* monoclinic ZrO2 (space group P21/c), Y on Zr's site next to interstitial H, charge -1, spin 1/2, about C1 symmetry, nucleus: Zr with 7 O at 2.14 to 2.26 Å and 1 H at 2.35 Å, with the most spin: PBEsol on HSE06 geometries (remark: hardly checked against measurements for such a metal; this charge is never the stable one; much of the isotropic part may be the PAW potential's error; the isotropic part is numerically unsure by about 3 MHz; the orbital term is left out, and may be large; the isotropic part lacks core polarization) isotropic hyperfine parameter a for zirconium-91 34.6 MHz